DFT results

Compound	Space group	System	Theory	Result
tetragonal Zr2Pt2GaSb	I-42d	-	HISS	computed direct band gap 1.448 eV
cubic ScPdSn	F-43m	in the unit cell of ScNiSn	vdW-DF3-opt1	mean density of states in a window of roughly ±0.2 eV centred on EF 0.892 states/eV per atom; average electron speed at the Fermi level 3.446 10⁵ m/s